Simulation summary

Crystal	Symmetry	Theory	Energy of mixing from TiCr2 and VCr2 in the Fd-3m structure [meV/atom]
TiV3Cr8	P-4m2	MACE-MPA-0 (machine-learned potential)	-9.468